First-principles data

Compound & Symmetry & System & Functional & Remark & Result \\
\hline
Si$_{3}$N$_{4}$ & - & (0001)-oriented film, thickness ≈ 7 Å, As substituted for the outermost N & HSE06@PBE & - & calculated energy gap 1.91 eV \\
B2 WMo & Pm$\bar{3}$m & (110) surface, t$_{film}$ = 4.4 Å & r2SCAN & - & calculated energy gap 0.00 eV \\
GeSi$_{7}$ & R3 & phosphorus dopant on a silicon site (site 1 of 3), -1.5% equibiaxial strain in (0001) ∥ cubic {111}, replacing 1 in every 28 & PBEsol & - & lattice parameter along the a axis 9.270 Å; cell parameter along the c axis 5.791 Å; average distance from the dopant site to its 4 nearest neighbors 2.342 Å; relative change in mean atomic volume -0.183 % \\
VOBr & - & two-dimensional structure & PBE+rVV10L+U & - & net spin moment 0.67 μB per atom \\
TaSi$_{2}$ & I4/mmm & (001) surface, t$_{film}$ = 8.2 Å & r2SCAN & doubtful: it includes the strain energy of another functional's geometry & surface energy 2.00 J m⁻² \\
Cd3HgSe3S & Pm & - & PET-MAD-S 1.6+D3(BJ) (machine-learned potential) & - & polycrystalline shear modulus in the Voigt-Reuss-Hill approximation 13.61 GPa; Young's modulus E in the Hill approximation 37.61 GPa; maximum phonon frequency at Γ (simulation cell) 264.3 cm-1; E$_{mix}$ (ref. Cd$_{3}$HgSe$_{4}$ and Cd$_{3}$HgS$_{4}$, both Pm) -1.357 meV/atom \\
Bi$_{2}$Te$_{2}$Se & R$\bar{3}$m & two-dimensional structure, 1-layer slab & LDA & - & VBM depth below vacuum 5.55 eV \\
NaBa3N & P63/mmc & (11-20) surface, 16.7 Å film & r2SCAN+D3(BJ) & doubtful: it includes the strain energy of another functional's geometry & surface energy 0.35 J m⁻² \\